Simulation summary

r²SCAN+rVV10 predicts that trigonal Al2GeSiTe6 [P-31m] has a net moment of 0.0 μB per atom.